tetragonal PbF3 in #132 by r²SCAN -> E_form -2.30 eV atom⁻¹
tetragonal CaP2N4 in #82 by r²SCAN -> E_form -1.00 eV atom⁻¹
hexagonal Y3Sc2Sn3 in #193 by r²SCAN -> E_form -0.84 eV atom⁻¹
orthorhombic Li3SbS4 in #31 by GGA-PBE -> E_form -0.86 eV atom⁻¹
cubic LiCaPb2 in #225 by r²SCAN -> E_form -0.45 eV atom⁻¹
rhombohedral TlBa2TaO6 in #148 by r²SCAN -> E_form -2.68 eV atom⁻¹
Cs2RbAu3 in Immm by r²SCAN -> E_form -0.32 eV atom⁻¹
monoclinic PbMg2F6 in #12 by HSE -> E_form -3.24 eV atom⁻¹
orthorhombic Cr3FeB2 in #43, spin polarization neglected by GGA-PBE -> E_form -0.37 eV atom⁻¹
hexagonal YF3 in #194 by r²SCAN -> E_form -4.42 eV atom⁻¹ [experimental value: YF3 (Pnma): formation enthalpy -1720.8 kJ/mol]
tetragonal Y2MgCu2 in #127 by r²SCAN -> E_form -0.23 eV atom⁻¹
Cs2ScInF6 in Fm-3m by r2SCAN+rVV10 -> E_form -3.34 eV atom⁻¹
trigonal NiCo2O3 in #164 by r2SCAN+U -> E_form -1.23 eV atom⁻¹
hexagonal Ac3SbSe2 in #194 by r2SCAN+rVV10 -> E_form -1.93 eV atom⁻¹
hexagonal LiIO3 in #173 by r2SCAN+D4 -> E_form -1.04 eV atom⁻¹ [experimental value: formation enthalpy -503 kJ/mol (298 K)]
monoclinic La2TaSbO8 in #5 by GGA-PBEsol -> E_form -2.83 eV atom⁻¹